Calculated properties

When Hf3Pt2NiAl3 (P-62m) (+2.4% uniaxial strain along [0001], other dimensions held) is calculated with r2SCAN, the N(E) within ~0.2 eV of EF is 0.334 states/eV per atom, the ΔE vs. the undeformed cell is 5.884 meV per atom and the uniaxial stress σ (positive in tension) is 4.107 GPa.
We ran r2SCAN on Cd7HgS7Se (R3m, rhombohedral) (+2% uniaxial deformation along [0001], cell otherwise fixed) and found that its average nearest-neighbor distance is 2.576 angstrom, its shortest center-to-vertex distance in the Se coordination polyhedron is 2.658 angstrom and its maximum distance from Se to its first-shell neighbors is 2.681 angstrom.
When SrGe5Te6 (C2/m, monoclinic) is calculated with PET-OMat-S (machine-learned potential), the enthalpy of formation is -0.31 eV/atom.
When NbMo (Pm-3m, cubic) is calculated with TPSS (remark: doubtful: it includes the strain energy of another functional's geometry), the relative energy vs. the Imm2 polymorph is -29.47 meV per atom.
Experimentally, unstrained MoSe2 (2H, P63/mmc) has a band gap of 1.1 eV (indirect, bulk). We ran LDA on molybdenum(IV) selenide (C2/m, monoclinic) (+0.75% (100) biaxial strain) and found that its calculated energy gap is 0.00 eV.
We ran PBEsol on MgSc2S4 (Fd-3m) (+3% uniaxial strain along [001], other dimensions held) and found that its frequency of the lowest Γ-point optical mode (negative values denote imaginary frequencies) is 88.64 cm^-1, its average ε∞ is 6.530 and its n∞ (orientational average) is 2.555.
When Sn2NbTe4 (C2/m, monoclinic) (same cell size and shape as Ti2NbTe4) is calculated with r2SCAN, the average nearest-neighbor distance is 2.794 angstrom and the mean bond length between the Sn site and its 9 nearest neighbours is 3.127 angstrom.
We ran SOGGA11-X on InGa2Al3As6 (P3m1, trigonal) (same cell size and shape as InGa2Al3P6) and found that its calculated energy gap is 3.33 eV.